{"compound": "α-cristobalite SiO2(101) with 4.9 single silanols per nm²", "system": "reaction O-SiH2(NEt2)* + NH3 → O-SiH(NH2)(NEt2)* + H2 (co-reactant's ligand exchange; following O-H* + SiH2(NEt2)2 → O-SiH2(NEt2)* + HNEt2; the grafted Si is bonded to one O of the surface), 1.63 nm² cell", "method": "r2SCAN+rVV10", "transition-state ν_imag (lower bound) [cm-1]": 636}